Simulation summary

According to r2SCAN+rVV10, a free-standing (101) film of 8 cation layers cut from monoclinic (P21/c) Hf0.5Zr0.5O2 (Hf and Zr in alternate planes, with 3 H2O taken up on each face per 41 Å² cell) (remark: not checked against measurements; sensitive to the arrangement of H; the k-mesh can miss a band edge) has an ionisation energy I (mean of top and bottom faces) of 6.15 eV, an electron affinity averaged over both surfaces of 1.58 eV and a computed band gap (counting any surface states) of 4.56 eV.